Calculated properties

crystal & system & method & remark & result \\
\hline
clean InP(110) & etch step CH2F2(g) → CH2F (on 1 P) + F (on 1 In) (CH2F2 breaking its C-F bond), periodic surface cell, 1.47 nm² in area & r²SCAN+rVV10 & not checked against measurements & intrinsic activation energy (relative to the adsorbed reactant) 0.86 eV; transition-state energy relative to the separated reactants 0.45 eV; energy barrier for the back reaction 1.55 eV; max_(i<j) (Ej − Ei) along the reaction path 0.86 eV \\
thermal ALD of RuAl on Al/Ru-terminated RuAl(110) from RuCp2, then AlH3(N(CH3)3) & doses: 10 Pa for 2 s then 100 Pa for 10 s, with 5 s purges & a mean-field microkinetic model on r²SCAN+rVV10//rev-vdW-DF2 (worse than guessing on published processes) & this model missed its lab check; the model has no sink for the precursor's carbon, so any that stays limits growth; the slab's lower magnetic state isn't used; the cycles deposit an excess of the co-reactant's metal, with solid Al4C3 favoured; the co-reactant alone keeps depositing its own metal & net GPC (Al, 200 °C) 1.1e+07 atoms/nm²; net GPC (Ru, 200 °C) 0.00 atoms/nm² \\
ZrO2:La,F (P21/c monoclinic) with 6.25% cation-site La and 3.12% anion-site F & fully relaxed Zr30La2O62F2 supercell, one special quasi-random structure & DFT (PBEsol) & not checked against measurements & ΔE vs. Pca2_1 -33.4 meV per formula unit \\
dissociation of adsorbed SiH2I2 into adsorbed SiHI2 and adsorbed H on the Si-terminated (011) surface of PtSi (b < a < c setting) precovered with 17.7 Pt per nm² & slab area 1.58 × 10⁻¹⁴ cm² per cell & RPBE//rev-vdW-DF2 & not checked against measurements; an adsorbed state may be short-lived; it may split as it lands; a pose with a barely broken bond is lower & reaction energy with each species adsorbed separately -1.21 eV \\